crystal	case	theory	remark	zero-point energy correction to the pre-reaction complex energy (relative to the free gas and the empty glass) [eV]	ZPE-corrected minus uncorrected reaction energy (both measured from the free gas and the empty glass) [eV]
porous organosilicate glass (SiCOH) with two methyl groups to three Si (modelled as Si27C18O45H54)	reaction Si-O + H2S → Si-SH + H-O of one molecule with one Si-O bond, at one 1.61 Å bond picked as typical, with the attacked Si bonded to 4 O, and the leaving O to 2 Si at an angle of 149° to the bond	r²SCAN+rVV10	the glass is a bond-switching model	0.04	0.13